Within HSE, PbB2GeO6 in #148 is found to have an energy of formation of -2.00 eV/atom.